r2SCAN with half a core hole gives an O atom (neighbours Zn at 2.02 Å (which has 5 O), In at 2.18 Å (6 O), In at 2.25 Å (6 O), In at 2.25 Å (6 O)) in amorphous indium gallium zinc oxide with an atomic ratio of In:Ga:Zn = 3:1:1 (sample 7, generated by quenching, no defect introduced, smeared by 1 eV, energy axis anchored to the peak position measured for ZnO) (remark: not checked against measurements; a learned potential made the glass) an oxygen K-edge photoabsorption cross section at peak 1 of 2 of 1.49 Mb and an absolute height of the 2nd of 2 peaks in the oxygen K-edge absorption spectrum of 1.00 Mb.
RPBE//rev-vdW-DF2 gives the step HCOOH* → HCOO* + H* on hfac-precovered Ru(0001) (1.3 hfac/nm²) (1.59 nm² cell, hfac: hexafluoroacetylacetonate) (remark: an adsorbed state may be short-lived) an activation barrier relative to the adsorbed reactant of 0.54 eV.
harmonic transition-state theory on RPBE//rev-vdW-DF2 predicts that the cleavage of adsorbed Si2H6 into 2 surface-bound SiH3 fragments on the Si-terminated (210) facet of HfSi (unit cell with b < c < a) (remark: an adsorbate has partly split) has a log10(k_f/s⁻¹) at 200 °C of 6.8, a log10(k_f/s⁻¹) at 300 °C of 7.9 and a log10(k_f/s⁻¹) at 400 °C of 8.7.
HSE06 on r2SCAN+rVV10 geometries predicts that γ-InSe (R3m) with Si on 3.12% of the In sites (5.3×10²⁰ cm⁻³) (bulk layered crystal, periodic array of neutral dopants, site beside 3 Se and 1 In (in its layer's upper half, along z), at the undoped r2SCAN+rVV10 lattice, site symmetry 3m, no spin-orbit coupling) (remark: this method missed its lab check; another form is close in energy, and other methods may prefer it; the sampled k-points may miss some valleys) has an electron Drude effective mass of 0.350 m_0 and an ω_p (unscreened) of 1.45 eV.
HSE gives Be incorporated on the Ti sublattice in tausonite (TiSrO3) (remark: a further charge may be stable) a most positive stable charge state of 2 e and a lowest stable charge state q of -2 e.
transition-state theory on r2SCAN+rVV10 gives the etch step (*Si)2(*SiF)SiF + H2O(g) → (*Si)2SiF(OH) + *SiHF (H2O breaking the Si-Si dimer bond) on Si(100)-(2×1):F with one F per dimer atom (1.18 nm² slab model) (remark: this method missed its lab check on barriers) a log10 of the rate constant in s⁻¹ for reaction from the adsorbed state at 25 °C of -7.6 and a log10 of the rate constant in s⁻¹ for reaction from the adsorbed state at 250 °C of 0.9.
r2SCAN-D4/SMD//B3LYP-D4 gives NH3-assisted hydrolysis of the Si-H bond in Si(GeH3)3-H, a SiGe cluster model, in water (associative pathway, 3 additional explicit waters, etchant concentration 1 mol/L) (remark: this method missed its lab check) a Gibbs energy change ΔG for forming the prereaction complex from the separated reactants at 25 °C of 30.6 kJ mol⁻¹, a relative Gibbs energy of TS1 (Si-O bond forming and H transfer, 25 °C, separated reactants taken as zero) of 77.7 kJ mol⁻¹, a Gibbs energy of the addition intermediate at 25 °C measured from the isolated reactants of 61.2 kJ mol⁻¹, a free energy of the Si–H cleavage/H-transfer transition state TS2 at 25 °C relative to the reactants at infinite separation of 89.7 kJ mol⁻¹ and a free energy of the product complex with respect to the isolated reactants at 25 °C of -36.8 kJ mol⁻¹.
HSE gives interstitial O near the interface of monoclinic HfO2(001) on amorphous SiO2 (0.1 Å into the amorphous SiO2 from interface 2, bonded to 2 Si at charge 0, bonded to 2 Si at charge -2) (remark: one site in one model; a metastable level; includes a wider rearrangement of the stack; the defect moves or rebonds away from this site; its depth differs with its charge; this method missed its lab check; includes rebonding) an E_opt(-1→-2) above the valence-band top of monoclinic HfO2 of 5.00 eV, an energy gained by relaxing the defect in charge state -2 from the geometry of charge state -1 of 4.80 eV and a configuration coordinate displacement ΔQ for the -1/-2 transition of 12.3 amu^½ Å.
HSE06-D3(BJ) on r2SCAN+rVV10 geometries gives one O atom on freestanding h-BN monolayer with a 4-atom nanopore (one N and its 3 nearest neighbours missing) (where the atom lands) (remark: bonds of the sheet break open) a calculated electronic bandgap at the Gamma point (periodic sheet, 68 atoms) of 2.59 eV.
B3LYP-D4/C-PCM gives the transition state in the aqueous oxidation of the Si-Si bond of SiH3-SiH3 (a cluster model of silicon) by Cl2 (3 further explicit waters, etchant at 1 mol/L, one-step oxidation; at this point: Si-O forms, Si-Cl forms, Si-Si breaks, Cl-Cl breaks and 2 H transfers) a Si–Si_LG distance (LG: leaving group) of 2.491 Å, an imaginary frequency (absolute value) of 227 cm⁻¹, a Si···O distance for the bond being formed of 2.556 Å and a bond angle between the attacking and departing groups of 165 degrees.
rev-vdW-DF2 predicts that CH on S's site in free-standing monolayer 1T-ZrS2 (remark: a carrier spreads over the cell; not checked against measurements) has a formation energy when neutral (from graphite, H2 gas and α-S) of 3.73 eV.
r2SCAN+rVV10 gives a surface Hf atom (bonded to 7 O; 1.5 Å below the adsorbate-free surface's top heavy atom) beside intact adsorbed WCl6 on hydroxylated monoclinic HfO2(-111), with 2.3 terminal OH and 2.3 bridging OH per nm² (coverage 0.76 per nm²) (remark: at best metastable, as a reacted form is lower; a bond of the surface opens) a minimum Hf–O bond length of 1.97 Å and a largest bond length d(Hf–O) of 2.23 Å.
transition-state theory on PBEsol gives an individual Ga atom on the (111) surface of Pd (remark: the same calculation in r2SCAN+rVV10 missed its lab check on barriers; only a scale, as the barrier is under 3 kT) a single-path hopping rate in the most favorable direction at 400 °C of 1.3e+11 s⁻¹.
HISS predicts that Ti incorporated on the Mg sublattice in MgO [Fm-3m] (spin state with total moment 1 μB for defect charge +1 and 2 μB for defect charge 0) (remark: the carrier changes its orbital on the way; such barriers missed their lab check, and real ones can be far lower) has a ΔE_b for e⁻ capture (Marcus), initial charge state +1 of 0.17 eV.
r2SCAN+rVV10 predicts that a substrate-free Hf0.5Zr0.5O2 film 6 cation layers thick, cut parallel to the (101) plane of the tetragonal P42/nmc crystal (indexed on a 3.6 × 3.6 × 5.2 Å cell, Hf and Zr in alternate planes, with 2 H2O taken up on each face, doped with 1 Sr for Hf and 1 O vacancy per 45 Å² cell, dopants in the middle layers) (remark: not checked against measurements) has an energy to dissolve NaCl-structure SrO in the host and precipitate monoclinic HfO2 of 0.066 eV per Sr.
r2SCAN+rVV10 predicts that a C atom (in C2H5N; bonded to 2 H and N, and to 2 Ta of the surface) of reacted SiMe2(NMe2)2 (split into C4H12NSi (on Ta), C2H5N (on Ta) and H (on Ta)) on adsorbate-free Ta (110) facet (coverage 0.81 × 10¹⁴ cm⁻²) (remark: other products may be lower) has a minimum C–H bond length of 1.10 Å, a largest bond length d(C–H) of 1.14 Å, a bond distance R(C–N) of 1.47 Å, a minimum C–Ta bond distance to the substrate of 2.21 Å, a largest C(adsorbate)–Ta(surface) bond distance of 2.41 Å and a height along the surface normal, measured from the adsorbate-free slab's topmost heavy atom of 1.7 Å.
r²SCAN gives vacancy-assisted Na migration in Al3Ni2 [P-3m1] (substitutional on the Al site, paired with V_Al) (remark: not checked against measurements; the host rearranges differently round the pair and the lone vacancy) an impurity–vacancy binding energy (positive if attractive) of 1.43 eV.
r2SCAN-D4/SMD//B3LYP-D4 with 12 explicit outer waters predicts that the reaction of [Mn(C2H7NO)(H2O)4]²⁺ with C2H7NO in water to give [Mn(C2H7NO)2(H2O)2]²⁺ and 2 H2O (ligand, in any protonation state: ethanolamine) (remark: the same calculation in ωB97M-V/SMD missed its lab check; the method's mean absolute error on like measurements is 2.9 log units; a structure keeps a stray imaginary mode) has a log10 of the association constant at 25 °C of 2.3.
RPBE//rev-vdW-DF2 predicts that the reaction Ru(Me-amd)* + H* → Ru* + HMe-amd* on Al/Ru-terminated RuAl(110) (HMe-amd: N,N'-dimethylacetamidine, Me-amd: N,N'-dimethylacetamidinate) (remark: this method puts whole depositions too far uphill) has a ΔE of reaction with adsorbates at infinite separation of 1.16 eV.
r²SCAN predicts that a Zn atom (bonded to 3 O and 1 H; to 4 O without the defect; 1.69 Å from the defect) at an O vacancy holding two H (charge 0; as two H on metals; the missing O was bonded to 4 Zn; nearest metals Zn at 1.7 Å, Zn at 2.0 Å, Zn at 2.1 Å, Zn at 2.6 Å and In at 3.1 Å) in non-crystalline In-Zn oxide of metal composition In:Zn = 1:5 (remark: not checked against measurements; a learned potential made the glass; with the core hole its sign may differ) has an initial-state Zn 1s core-level shift (CLS) from the mean Zn binding energy in the defect-free film of 0.18 eV and an initial-state Zn 1s core-level binding energy shift relative to the same atom in the defect-free structure of -0.03 eV.
optB86b-vdW on r2SCAN geometries gives In incorporated on the Ir sublattice in IrSi [Pnma] (element-rich limits at μ_i = μ_i(pure element) or where a vacancy formation energy reaches zero, other compounds neglected) (remark: not checked against measurements) a defect formation energy of dissolved In, Ir-rich chemical potentials, bulk In reference of 1.72 eV and a defect formation energy of dissolved In, Si-rich chemical potentials, bulk In reference of 0.42 eV.
r2SCAN on r2SCAN+rVV10 geometries predicts that a C atom (bonded to 3 H and C) of intact adsorbed EtSH on bare hexagonal La2O3(0001) (coverage 0.83 per nm²) (remark: at best metastable, as a reacted form is lower; a little less sure, as it converged slowly) has a q_Bader(C) with the core hole (hole charge included) of -1.12 e and an increase in the adsorbate's Bader electron population with the core hole (an overestimate of the charge transfer) of 0.10.
r2SCAN+rVV10 predicts that the band of the antisymmetric N-H stretch of weakly hydrogen-bonded NH2 bonded to Si (one mode per cell) at the reacting site after the step N-H* + Hf(NMe2)4 → N-Hf(NMe2)3* + HNMe2 on β-Si3N4(10-10) covered with NH2 (4.5 nm⁻²) and NH (4.5 nm⁻²) (A_cell = 1.3 nm²) (remark: such values missed their lab check in r2SCAN+rVV10; the product may have lower forms) has a band position (harmonic approximation) of 3520 cm⁻¹ and a harmonic frequency with H replaced by D of 2588 cm⁻¹.
RPBE//r2SCAN+rVV10 gives the etch step (*O)2SiF(OH) + HCl(g) → (*O)2SiClF + H2O(g) (HCl replacing OH) on OH-terminated a-SiO2, 4.1 OH/nm² (site with one Si atom initially bonded to one F (1.59 Å) and three O (1.59, 1.61, 1.63 Å), 1.45 nm² surface cell) (remark: r2SCAN+rVV10 missed its lab check on barriers; one patch of a glass that a learned potential made; one site of one small amorphous model; the reference surface relaxed to a lower form; the surface is metastable, as it has a lower form) a reaction barrier with respect to the adsorbed reactant of 1.10 eV.
RPBE//r2SCAN+rVV10 gives initially bare cubic TaN(100), after adsorbing 15.6 H per nm² (0.77 nm² cell) (remark: a rebuilt layer, which a real surface needn't reach; r2SCAN+rVV10's magnetism here may be an artefact; the slab may be too thin; the starting surface has a lower form) a work function of 4.57 eV and a change in work function from the unmodified surface of 1.63 eV.
r²SCAN predicts that an O atom (bonded to 3 In and 1 Zn; 2.95 Å from the defect) at an O vacancy holding one H (charge -1; as H on metal; the missing O was bonded to 5 Zn; nearest metals Zn at 1.8 Å, Zn at 1.9 Å, Zn at 2.1 Å, Zn at 2.2 Å and Zn at 2.3 Å) in amorphous In-Zn oxide (In:Zn = 1:2) (remark: not checked against measurements; a learned potential made the glass; it may ionize in a larger cell; metals trap two of the electrons, and in HSE06 such forms are almost never as stable as charge +1; without the cell's charged background, about 0.2 eV higher per unit of positive charge; with the core hole its sign may differ) has an initial-state O 1s core-level shift (CLS) from the mean O binding energy in the defect-free film of 0.17 eV and an initial-state O 1s core-level binding energy shift relative to the same atom in the defect-free structure of -0.07 eV.
HSE06 (partly with r2SCAN force constants) + T-matrix and Boltzmann transport gives Ta incorporated on the In sublattice in wurtzite InN (charge state +2, free-carrier scattering neglected, directionally averaged) (remark: the same calculation in r2SCAN missed its lab check on dopants that give free carriers; the defect's scattering is probably a little low; from a small supercell, whose images affect the defect strongly) a κ_L at room temperature with 1 × 10¹⁷ defects/cm³ of 132 W/(m·K), a lattice thermal conductivity (LTC) with 1 × 10^18 defects/cm^3 at room temperature of 131 W/(m·K), a lattice thermal conductivity at room temperature for a defect concentration of 1 × 10¹⁹ cm⁻³ of 119 W/(m·K), a lattice thermal conductivity at room temperature for a defect concentration of 1 × 10²⁰ cm⁻³ of 76.1 W/(m·K) and a lattice part of the thermal conductivity at room temperature with 1 × 10²¹ defects per cm³ of 30.1 W/(m·K).
r2SCAN with HSE06 band edges gives Au incorporated on the In sublattice in Al3InAs4 [P-43m] (alloy with ordered site occupancies) (remark: spin-orbit coupling matters here, and is left out; less sure for a partly filled d or f shell; a lower state may be missing) a transition level ε(+/0) measured from the VBM of 0.37 eV, a transition level ε(+/0) measured down from the CBM of 1.78 eV, a transition level ε(0/-) measured from the VBM of 0.71 eV and a transition level ε(0/-) measured down from the CBM of 1.44 eV.
LDA gives monoclinic (P21/c) HfO2 with Li on 6.25% of the cation sites and compensating vacancies on 4.69% of the O sites (stress-free, one quasi-random Hf30Li2O61 cell) (remark: not checked against measurements) an average high-frequency dielectric constant ε_∞ of 4.78.
HSE predicts that a defect pair of Nb incorporated on the Zr sublattice and an O vacancy defect in m-ZrO2 (charge -2, spin 1/2, on the O site with 4 Zr at a mean 2.21 Å, about C1 symmetry, nucleus: Nb with 6 O at 2.07 to 2.36 Å, part of the defect and with the most spin) (remark: transition-metal guests' couplings missed their lab check; much of the isotropic part may be the PAW potential's error; the PAW potential put a test molecule's isotropic part far off; the orbital term is left out, and may be large) has an A_iso(⁹³Nb) of -203 MHz.
r²SCAN gives Ag interstitial in a-AlN (charge +1 e, most stable site in each amorphous cell, cell-averaged) (remark: this method missed its lab check; a learned potential made the glass) a separation of the silver atom from its closest neighbor of 2.22 Å.
r²SCAN predicts that Ag incorporated on the Zn sublattice in zinc-blende ZnS [F-43m] (net charge -1 e) has a S Bader charge averaged over 4 atoms located 2.5 Å from the center of the defect of -0.91 e and a Zn Bader charge averaged over 12 atoms located 3.8 Å from the center of the defect of 0.94 e.